Simulation summary

When a neutral Ni vacancy (site 2 of 3) in RuCo2Ni3Al6 (I4mm) (24-atom cell, from the pure elements) is calculated with GAM (remark: doubtful: it includes the strain energy of another functional's geometry), the energy of formation is 3.12 eV.
We ran HSE06 on tetragonal Nb2ZrN (101) (P4/nmm) (9.4 Å thick layer) (remark: doubtful: it includes the strain energy of another functional's geometry) and found that its surface formation energy is 2.51 J m-2.
We ran MS1 on the (010) surface of K2PbSn2Se4 (C2/m) (8.3 Å film) and found that its EA is 2.43 eV.
We ran r2SCAN on the (10-10) surface of LaYP2 (R-3m) (10.6 Å film) and found that its ionization potential (IP) is 3.40 eV.
When cubic PdCs2H6 (Fm-3m) is calculated with SCAN+rVV10, the cell volume per atom is 19.6 Å³ per atom.
When the Sb_{As} defect in hexagonal InTa4C2As (P-6m2) (substituted fraction x = 1/4) is calculated with r2SCAN+SOC, the density of states within about 0.4 eV of the Fermi energy is 0.370 states/eV per atom.
When cubic ordered Ta0.5Nb0.5W (110) (Fm-3m) (11.3 Å thick layer) is calculated with WC, the calculated band gap is 0.00 eV.
When rhombohedral SnCd2Pb2Se5 (100) (R-3m) (10.7 Å thick layer) is calculated with r2SCAN, the EA is 4.15 eV.
When the Ga_{Si} defect in trigonal Al5Si (P31m) (substituted fraction x = 1/12) is calculated with optB88-vdW, the density of states within about 0.4 eV of the Fermi energy is 0.433 states/eV per atom.
We ran r2SCAN+SOC on monoclinic BiRuAs (010) (P2_1/c) (9.7 Å thick layer) and found that its work function Φ is 4.44 eV.
We ran PBEsol on the Sb_{Te} defect in orthorhombic ordered PbS0.5Se0.25Te0.25 (Pmm2) (substituted fraction x = 1/4) (remark: doubtful) and found that its substitution energy is 0.99 eV.
We ran PBEsol on tetragonal Pt18Fe4CrV (I4/mmm) (remark: not the ground state) and found that its calculated band gap is 0.00 eV.
We ran r2SCAN on trigonal Sn2Zr4CN (P-3m1) and found that its unit-cell parameter a is 3.341 Å and its lattice constant c is 14.63 Å.
When rhombohedral Ir6Ta7 (R-3m) is calculated with PBEsol, the K0 is 288 GPa.
We ran r2SCAN on orthorhombic IrCo5V6 (Immm) and found that its cell volume per atom is 12.4 Å³ per atom.
We ran PBEsol on tetragonal ordered Lu2Sn0.5Ge0.5Te (I-4) and found that its calculated band gap is 0.21 eV.